According to LDA, few-layer H-MoTe₂ (3 layers, AbA CaC AbA stacking order) (stacking order: bottom → top, anions: uppercase, applied field: D/ε0 out of plane, positive direction: up, geometry: fixed) (remark: not checked against measurements) has a calculated Eg at 2 V/nm of 0.797 eV.
According to rev-vdW-DF2, a pair of identically oriented GaS monolayers stacked as AbbA BccB (stacking order: bottom → top, anions: uppercase, applied field: D/ε0 out of plane, positive direction: up, geometry: fixed) (remark: not checked against measurements) has a calculated Eg at 2 V/nm of 1.962 eV.
At the LDA level, 4L MoS₂ (AbA/BcB/AbA/BcB) (stacking order: bottom → top, anions: uppercase, applied field: D/ε0 out of plane, positive direction: up, geometry: fixed) (remark: not checked against measurements) shows a calculated Eg at 2 V/nm of 0.719 eV.